{"formula": "TaCl4", "sg": "No. 12", "case": "neutral chlorine vacancy defect (site 2 of 3), simulation box of 40 atoms", "xc": "DFT-PBEsol", "remark": "doubtful: the moment doesn't fit the electron count, so bands are partly filled on this k-mesh", "net spin moment of the cell [μB]": 0.762, "largest spin moment on one atom [μB]": 0.148}